| crystal | system | theory | remark | result |
|---|---|---|---|---|
| pristine monoclinic HfO2(-111) | one impact of a neutral 50 eV Ar atom, incident along the normal, aimed at a point 0.1 Å from the highest atom, which is O, on a line that passes 0.10 Å from O at the top and 1.82 Å from Hf 0.9 Å below the top, slab at 0 K, depths below the host's highest atom, negative above it | r²SCAN molecular dynamics | one trajectory, not a mean | nearest-neighbor distance of the projectile at t = 0.8 fs 3.32 Å; nearest-neighbor distance of the projectile at t = 5 fs 2.67 Å; nearest-neighbor distance of the projectile at t = 9.2 fs 2.03 Å; nearest-neighbor distance of the projectile at t = 13.6 fs 1.49 Å; nearest-neighbor distance of the projectile at t = 19.2 fs 1.31 Å; nearest-neighbor distance of the projectile at t = 20.4 fs 1.35 Å |
| bare Si(100)-p(2×2) surface with asymmetric dimers | one impact of a neutral 15 eV Ar atom, incident along the normal, aimed at a point 0.1 Å from the middle of the widest gap between the top atoms, on a line that passes 2.00 Å from Si 1.4 Å below the top and 0.10 Å from Si 2.7 Å below the top, slab at 0 K, depths below the host's highest atom, negative above it | r²SCAN molecular dynamics | one trajectory, not a mean | nearest-neighbor distance of the projectile at t = 1.3 fs 3.81 Å; nearest-neighbor distance of the projectile at t = 8.9 fs 3.47 Å; nearest-neighbor distance of the projectile at t = 16.6 fs 3.08 Å; nearest-neighbor distance of the projectile at t = 24.4 fs 2.63 Å; nearest-neighbor distance of the projectile at t = 32.8 fs 2.31 Å; nearest-neighbor distance of the projectile at t = 46.5 fs 1.82 Å |